Computed values

| Compound | Functional | Net Bader charge on the adsorbate [e] | Work function change on adsorption (one adsorbate per 1.07 nm²) [eV] | Highest harmonic wavenumber of the adsorbate [cm-1] |
|---|---|---|---|---|
| Al(N(CH3)2)F on the Al-terminated RuAl(100) surface | rev-vdW-DF2 | -1.05 | 0.14 | 3028 |